First-principles data

Crystal; Space group; experiment; Functional; Result
anti-CdCl2-type Cs2O; R-3m; -; r2SCAN+rVV10, averaged at 300 K; average hole effective mass 2.945 m_0
CaMg5Sb2As2; P-3m1; -; r2SCAN+rVV10, averaged at 300 K; average hole effective mass 0.63 m_0
tetragonal CrSI; P4_2/mmc, tetragonal; -; r2SCAN+rVV10, averaged at 300 K; average hole effective mass 1.15 m_0
beta-silver mercuric iodide; -; -; r2SCAN+rVV10, averaged at 300 K; average hole effective mass 0.91 m_0
LiMnBi; P4/nmm; -; r2SCAN+rVV10, averaged at 300 K; average hole effective mass 0.72 m_0
rhombohedral BaHf2SnO6; R3m, rhombohedral; -; r2SCAN+rVV10, averaged at 300 K; average hole effective mass 1.23 m_0
zinc telluride; -; hole mass 0.6 m_e (zincblende); r2SCAN+rVV10, averaged at 300 K; average hole effective mass 0.49 m_0
wolframite-type scandium orthotantalate; -; -; r2SCAN+rVV10, averaged at 300 K; average hole effective mass 3.464 m_0
cubic TlMnCrCl6; F-43m, cubic; -; r2SCAN+U+rVV10, averaged at 300 K; average hole effective mass 1.90 m_0
trigonal LiCuZrI6; P3, trigonal; -; r2SCAN+D4, averaged at 300 K; average hole effective mass 1.34 m_0
rhombohedral MgCd2TeO6; R3, rhombohedral; -; r2SCAN, averaged at 300 K; average hole effective mass 2.51 m_0
K2AgAuH6; I4/mmm; -; a calculation of effective masses (r2SCAN on HSE06's structure, without spin-orbit coupling); "average hole effective mass 0.36 m_0; electron DOS mass 5.04 m_0; electron effective mass in the lightest direction 0.52 m_0; maximum directional electron effective mass 1.20 m_0; energy of the next band above the CBM at the same k-point, relative to the CBM 1.22 eV; hole density-of-states effective mass 1.01 m_0"
orthorhombic lead(II) zirconate; Amm2, orthorhombic; -; r2SCAN, averaged at 300 K; average hole effective mass 0.66 m_0
monoclinic Hg2As3Br; C2/c, monoclinic; -; r2SCAN+rVV10, averaged at 300 K; average hole effective mass 0.71 m_0
trigonal InGaS3; P3m1, trigonal; -; r2SCAN+rVV10, averaged at 300 K; average hole effective mass 1.93 m_0
tetragonal SnGeO4; I-4, tetragonal; -; a calculation of effective masses (r2SCAN on HSE06's structure, without spin-orbit coupling); "average hole effective mass 10.19 m_0; electron DOS mass 0.51 m_0; electron effective mass in the lightest direction 0.48 m_0; maximum directional electron effective mass 0.54 m_0; energy of the next band above the CBM at the same k-point, relative to the CBM 5.00 eV; hole density-of-states effective mass 16.45 m_0"
1T-hafnium(IV) selenide; P-3m1, trigonal; -; r2SCAN+D4, averaged at 300 K; average hole effective mass 0.40 m_0
tetragonal Al2SnS4; I422, tetragonal; -; r2SCAN, averaged at 300 K; average hole effective mass 0.85 m_0
chalcopyrite silver aluminium diselenide; -; -; r2SCAN+rVV10, averaged at 300 K; average hole effective mass 1.13 m_0
monoclinic Sr2Cd2As3; C2/m, monoclinic; -; r2SCAN+rVV10, averaged at 300 K; average hole effective mass 0.38 m_0
orthorhombic CsKAsP2; Fmmm, orthorhombic; -; r2SCAN, averaged at 300 K; average hole effective mass 0.75 m_0
monoclinic Pb2SnGeS4; Cm, monoclinic; -; r2SCAN, averaged at 300 K; average hole effective mass 1.05 m_0
tetragonal CaFeO2; P-4m2, tetragonal; -; r2SCAN+rVV10, averaged at 300 K; average hole effective mass 1.79 m_0
hexagonal KNbO2; P6_3/mmc, hexagonal; -; r2SCAN, averaged at 300 K; average hole effective mass 0.65 m_0
In6Te2Se7; Cm; -; r2SCAN+rVV10, averaged at 300 K; average hole effective mass 1.339 m_0
orthorhombic AgGaSeS; Pmm2, orthorhombic; -; a calculation of effective masses (r2SCAN on HSE06's structure, without spin-orbit coupling); "average hole effective mass 0.71 m_0; electron DOS mass 0.13 m_0; electron effective mass in the lightest direction 0.11 m_0; maximum directional electron effective mass 0.19 m_0; energy of the next band above the CBM at the same k-point, relative to the CBM 2.11 eV; hole density-of-states effective mass 2.61 m_0"
Si3H2S; C2/m; -; a calculation of effective masses (r2SCAN on HSE06+D3's structure, without spin-orbit coupling); "average hole effective mass 0.35 m_0; electron DOS mass 1.79 m_0; electron effective mass in the lightest direction 0.35 m_0; maximum directional electron effective mass 5.56 m_0; energy of the next band above the CBM at the same k-point, relative to the CBM 1.45 eV; hole density-of-states effective mass 0.59 m_0"
orthorhombic NaTaS3; Pnma, orthorhombic; -; r2SCAN, averaged at 300 K; average hole effective mass 0.47 m_0
hexagonal NaSrSb; P-62m, hexagonal; -; r2SCAN, averaged at 300 K; average hole effective mass 0.53 m_0
β-strontium carbodiimide; R-3m, rhombohedral; -; r2SCAN, averaged at 300 K; average hole effective mass 1.16 m_0
cubic ZrIrSb; F-43m, cubic; -; r2SCAN, averaged at 300 K; average hole effective mass 0.59 m_0
tetragonal Ag2BeGeTe4; I-4, tetragonal; -; r2SCAN+rVV10, averaged at 300 K; average hole effective mass 0.42 m_0